Simulation summary

cleavage of hydrogen from surface-bound CH2CHCH, with CHCHCH and H both staying adsorbed, on RuAl(100) terminated by aluminum | RPBE//rev-vdW-DF2 (remark: not checked against measurements) | surface reaction energy ΔE, each adsorbate in its own cell: 0.18 eV
reaction Ni(iPr-amd)* + H* → Ni* + HiPr-amd* on Ni/Si-terminated NiSi(111), HiPr-amd: N,N'-diisopropylacetamidine, iPr-amd: N,N'-diisopropylacetamidinate | optB88-vdW//rev-vdW-DF2 (remark: this method puts whole depositions too far uphill) | surface reaction energy ΔE, each adsorbate in its own cell: 0.39 eV
amorphous SiO2 surface with an OH density of 4.1 nm⁻², reaction [C2H3O2]* + MoF6 → F* + [C2H3O2]MoF5 at a full inhibitor layer of acetic acid (bound by AcOH + OH* → C2H3O2* + H2O; 3.4 per nm²), 1.45 nm² cell | r2SCAN+rVV10 (remark: not checked against measurements; one patch of a glass that a learned potential made; the slab has a lower form) | final-state energy with products adsorbed, relative to reactants at infinite separation: -0.72 eV
CH3I(ads) → CH3(ads) + I(ads) on Al3Sc(111) with mixed Al/Sc termination | rev-vdW-DF2 (remark: not checked against measurements) | surface reaction energy ΔE, each adsorbate in its own cell: -1.53 eV
amorphous TiO2 surface with an OH density of 4.1 nm⁻², reaction O-H* + TiCl4 → O-TiCl3* + HCl at a full inhibitor layer of bis(dimethylamino)dimethylsilane (bound by SiMe2(NMe2)2 + H* → SiC4H12N* + C2H7N; 2.0 per nm²), 1.46 nm² cell | optB88-vdW//r2SCAN+rVV10 (remark: not checked against measurements; one patch of a glass that a learned potential made) | ΔE, separated reactants → separated products: 0.30 eV
c-[C(CH2CH3)(O)CHCHCHCH]* + O* → c-[C(CH2CH3)(O)CCHCHCH]* + OH* on Ru(10-15) | optB88-vdW//rev-vdW-DF2 (remark: not checked against measurements) | surface reaction energy ΔE, each adsorbate in its own cell: 0.34 eV
the reaction SiH3SiHSiH3* → SiH3SiH* + SiH3* on Si-terminated MnP-type RhSi(011) (axes b < a < c) | optB88-vdW//rev-vdW-DF2 (remark: not checked against measurements; an adsorbate has partly split) | surface reaction energy ΔE, each adsorbate in its own cell: -0.63 eV
clean (110) surface of tungsten, reaction nPrCOOH → C4H7O2* + H* (by C-H scission; nPrCOOH = butanoic acid), 1.13 nm² cell | RPBE//r2SCAN+rVV10 (remark: not checked against measurements) | annealed-surface reaction energy, separated reactants to adsorbed products: -0.55 eV
bare C54 TiSi2(001) surface, reaction MoCl5 → MoCl4* + Cl* at a full inhibitor layer of butanethiol (bound by BuSH → C4H9S* + H*; 5.1 per nm²), less one molecule per cell,, 1.57 nm² cell | r2SCAN+rVV10 (remark: not checked against measurements; the slab has a lower form) | final-state energy with products adsorbed, relative to reactants at infinite separation: -1.03 eV
the reaction CH3C(O)CC(CH)O* + O* → CH2C(O)CC(CH)O* + OH* on Ir(211) | optB88-vdW//rev-vdW-DF2 (remark: not checked against measurements) | surface reaction energy ΔE, each adsorbate in its own cell: -0.14 eV
reaction Ti(N(CH3)2)2(Cp)* → Ti(N(CH3)2)(Cp)* + N(CH3)2* on Al-terminated γ-TiAl(110) | RPBE//rev-vdW-DF2 (remark: this method puts whole depositions too far uphill; may include the slab's own magnetism) | surface reaction energy ΔE, each adsorbate in its own cell: -0.54 eV
the reaction Rh(Me-amd)(CO)2* + H* → Rh(CO)2* + HMe-amd* on Rh(111), HMe-amd: N,N'-dimethylacetamidine, Me-amd: N,N'-dimethylacetamidinate | optB88-vdW//rev-vdW-DF2 (remark: this method puts whole depositions too far uphill) | surface reaction energy ΔE, each adsorbate in its own cell: -0.01 eV